Sn₇CdO₈ in Amm2; HSE06+D3(BJ); computed widest DOS gap near the Fermi level EF: 0.390 eV; computed energy of the lowest unoccupied state relative to the highest occupied state: 0.390 eV
Mo₂Si₃C₅ (010) surface in Imm2, 15.3 Å film; DFT-HSE06; electronic DOS in a window of about ±0.2 eV centered on the Fermi energy: 0.252 states/eV per atom
Ca2Pb in Pnma, neutral Ca vacancy (13-fold site), 24-atom cell; DFT-r2SCAN; computed energy of the lowest unoccupied state relative to the highest occupied state: 0.000 eV
AlGa₂P₂As in P3m1, sulfur-for-phosphorus substitution (site 3 of 4), 1 in 12; DFT-r2SCAN; energy of substitution: 0.77 eV
PdBaO₃ (100) surface in C2/m, 19.5 Å film; HISS; computed Eg^dir: 4.196 eV
Fe3Co2Pt4Ni in Pmm2, (110) surface, 6.4 Å film; HSE12s; electron work function: 4.68 eV
InWO₄ in Cmmm; optB88-vdW; electronic DOS in a window of about ±0.4 eV centered on the Fermi energy: 0.244 states/eV per atom
TaW2S4Se2, V substituting for Ta in a sheet, 1 in 5; TM; electronic DOS in a window of about ±0.4 eV centered on the Fermi energy: 0.333 states/eV per atom; degree of spin polarisation around EF: -2.30 %; largest local magnetic moment (spin contribution): 0.636 μB
Ga₉Cu₂Ca₃ in C2/m, neutral vacancy on the gallium sublattice (8-fold site), 28-atom cell, from the pure elements; r2SCAN+D3(BJ); E_form: 1.39 eV
ScLiK₂Cl₆ in I4/m, cesium-for-potassium substitution, 1 in 10; DFT-r2SCAN; energy of substitution: -0.16 eV
AlInP₂ in P4̄m2, lead-for-indium substitution, 12.5% Pb; r2SCANh (remark: doubtful: the k-mesh, or the interpolation on it, may be too coarse); computed widest DOS gap near the Fermi level EF: 1.004 eV; computed energy of the lowest unoccupied state relative to the highest occupied state: 0.000 eV; net spin magnetization integrated over the cell: 0.500 μB; largest local magnetic moment (spin contribution): 0.050 μB [measured: Al0.5In0.5P (alloy, F-43m): smallest direct gap = 2.61 eV (film, 6e+17 carriers per cm³, p-type cladding layer in laser structure, photoreflectance)]
V₂Sr₃O₈ (100) surface in C2, 8.7 Å film; BLYP; computed Eg^dir: 3.086 eV [measured: bulk V2Sr3O8 (rhombohedral, R-3m): optical gap = 3.85 eV (fundamental absorption boundary, optical absorption)]
In₂CaGe₂ in P3̄m1; DFT-r2SCAN; electronic DOS in a window of about ±0.2 eV centered on the Fermi energy: 0.098 states/eV per atom
In₂ZnTi in P4/mmm, gold-for-zinc substitution, 1 in 8; DFT-PBEsol; electronic DOS in a window of about ±0.4 eV centered on the Fermi energy: 0.400 states/eV per atom
HgZn₅S₆ in P1; rVV10; ΔEf: -0.64 eV per atom
Ni₂RhBa₂ in R3̄m; DFT-PBEsol; a: 4.230 Å; c: 27.57 Å; calculated density: 5.771 g/cm³; average nearest-neighbor distance: 2.571 Å; shortest interatomic distance: 2.463 Å